DFT results

Q: What does DD-PBE0 on HSE06 geometries give for the silicon–boron complex (Si_{Hf}–B_{Si}) in HfSiO4 in I41/amd, #141 (charge 0, spin 1/2, about C1 symmetry, nucleus: Si with 4 O at 1.59 to 1.66 Å, 3.13 Å from the atom with the most spin) (remark: a lower, rearranged state exists)?
A: The Voronoi atomic spin population ρ is 0.005 electrons.